First-principles data

crystal & symmetry & system & experiment & method & remark & ΔE_f [eV/atom] \\
\hline
Zr₂Co₂BiSb (zirconium cobalt bismuth antimonide) & P4̄m2 & (2,2) superlattice & - & DFT-PBEsol & - & -0.66 \\
BeZn2STe2 & P63mc & - & - & PET-OMat-S+D3(BJ) (machine-learned potential) & - & -0.50 \\
Ag1 Br4 Cs1 Cu1 Li1 & C2 & - & - & DFT-HSE06 & - & -1.20 \\
Cu-Sn compound Cu₅Sn₂ & P4/mmm & - & - & DFT-HSE06 & doubtful: it includes the strain energy of another functional's geometry & 0.07 \\
Ta-Ti-Ir compound Ta₂TiIr & Fm3̄m & - & - & rVV10 & - & -0.34 \\
Sc2GeS & P63/mmc & - & - & DFT-r2SCAN & - & -1.51 \\
ordered Ga₀.₅Al₀.₅P₀.₂₅Sb₀.₇₅ & Amm2 & - & - & PET-OMat-S (machine-learned potential) & - & -0.19 \\
Pd-Al compound PdAl₂ & Fm3̄m & - & - & RPA@r2SCAN & - & -0.63 \\
ditin trisulfide & C2/m & - & Sn2S3 (Pnma): formation enthalpy = -263.59 kJ/mol (298 K) & rVV10 & doubtful: it relaxed to a cell whose proportions differ from the given one's by over 8% & -0.50 \\
Pt₂IrGe (platinum iridium germanide) & Fmmm & - & - & optB88-vdW & doubtful: it includes the strain energy of another functional's geometry & -0.10 \\
ordered Cd₀.₅Hg₀.₅S₀.₅Se₀.₅ & P3m1 & - & - & PET-OMat-S (machine-learned potential) & - & -0.40 \\
Hf-Bi compound Hf₂Bi & I4/mmm & - & - & rMS-RPBEl & - & -0.14 \\
Cs₂PdTe₂ (cesium palladium telluride) & Immm & - & - & DFT-PBEsol & - & -0.82 \\
ordered Ba₀.₅Sr₀.₅AgSb₀.₅As₀.₅ & C2/m & - & - & PET-MAD-S 1.6+D3(BJ) (machine-learned potential) & - & -0.92 \\
Cu₂Ge (copper germanide) & P6̄2m & - & - & LAK & doubtful: it includes the strain energy of another functional's geometry & 0.13 \\
Ag2 Ge1 Hg1 S4 & I4̄2m & - & - & MACE-MPA-0 (machine-learned potential) & - & -0.22 \\
MgP2O6 & C2/m & - & - & SevenNet-l3i5 (machine-learned potential) & - & -2.14 \\
scandium sesquiselenide & R3̄m & - & - & optPBE-vdW & - & -1.71 \\
Bi-Pd compound Bi₂Pd & Fm3̄m & - & - & DFT-HSE06 & doubtful: it includes the strain energy of another functional's geometry & -0.35 \\
ordered LaAl₀.₅In₀.₅O₃ & R3̄ & - & - & MS-PBEl & doubtful: it includes the strain energy of another functional's geometry & -2.85 \\
Nb-Ru-Ni-Al compound NbRuNiAl & F4̄3m & - & - & RPA@PBEsol & doubtful: it includes the strain energy of another functional's geometry & -0.43 \\
niobium diphosphide & C2/m & - & - & PET-OMAD-S (machine-learned potential) & - & -0.79 \\
NaPbIrH₆ (sodium lead iridium hydride) & F4̄3m & - & - & vdW-DF-cx & - & -0.22 \\
Br1 Cd2 Cl1 F4 K2 & I4mm & - & - & WC & - & -2.19 \\
AgTl3As2Se2 & P-4m2 & - & - & r2SCAN+D3(BJ)-ATM & - & -0.07 \\
Zr-Pt-Zn compound Zr₆PtZn & Pm3̄ & - & - & DFT (LDA) & - & -0.38 \\
CaPt4Ag & F-43m & - & - & MS-B86bl & - & -0.51 \\
Cd6ZnS7 & R3m & - & - & r2SCAN+rVV10 & - & -0.85 \\
Sr2NH & P-3m1 & - & - & vdW-DF2 & - & -0.98 \\
Sc-Pd-Ag compound ScPdAg & P6₃/mmc & - & - & SCAN & doubtful: it includes the strain energy of another functional's geometry & -0.63 \\
Rh-Cd-Au-Zn compound Rh₂CdAu₃Zn₆ & I4mm & - & - & PET-OMat-S (machine-learned potential) & - & -0.26 \\
Ge2 Lu1 Nb1 O8 & I4̄ & - & - & DFT-HSE06 & - & -2.46 \\